Computed values

Task: estimate the DFT (LDA) result for a (11-20) slab of rhombohedral KInSbH (space group R3m) (6.8 Å thick layer) (remark: doubtful: it includes the strain energy of another functional's geometry).
Answer: γ_surf 0.47 J/m^2